DFT results

## bare rutile TiO₂(110), ordered monolayer of the thiol C2H6S (R-SH → RS* + H*, R = ethyl, H* on a surface anion)
BEEF-vdW on rev-vdW-DF2 geometries results
remark: not checked against measurements; sensitive to the slab's thickness; a small difference, which magnifies errors; at one density or more, not every molecule is bonded to the surface; at one density or more, protons moved, so the layer isn't quite the equation's product
ΔE_rxn per additional molecule for a coverage change from 3.49 to 5.23 nm⁻² (exothermic if negative): -0.2 eV